α-cristobalite SiO2(101) with 4.9 single silanols per nm², reaction O-H* + RuCp2 → O-Ru(C5H5)* + CpH (first ligand exchange), 1.63 nm² cell by rev-vdW-DF2//r²SCAN+rVV10 (remark: not checked against measurements) => energy of adsorption before reaction, with negative values for bound states -0.71 eV, net reaction energy including product desorption, from separated reactants to separated products 2.16 eV, energy change from the separated reactants to the separated products, at the energetically preferred site found 1.94 eV, product-complex energy relative to the separated reactants (products adsorbed, not yet desorbed) 0.40 eV, energy of desorption of the gaseous product 1.76 eV
otherwise H-covered Si(110), reaction GeCl4(g) → GeCl3* + Cl* (dissociative adsorption) at two bonded surface atoms (bare Si and bare Si), 1.25 nm² cell by HSE06-D3(BJ)//r²SCAN+rVV10 (remark: not checked against measurements) => energy of adsorption before reaction, with negative values for bound states -0.55 eV, reaction energy from separated reactants to product -3.16 eV